DFT results

Within DFT-r2SCAN, rutile GeO₂ (P42/mnm) doped with Ti on 2.08% of the Ge sites (7.5×10²⁰ cm⁻³) (periodic array of neutral dopants, at the undoped r2SCAN lattice, site symmetry mmm) (remark: not checked against measurements) is found to have an avg. NN bond length at the Ti atom of 1.937 Å, a length of the shortest bond to titanium of 1.929 Å, a maximum nearest-neighbour distance of Ti of 1.953 Å, a displacement of the Ti atom from its ideal lattice site of 0.00 Å and an average first-shell distance around the replaced atom in the undoped lattice of 1.888 Å.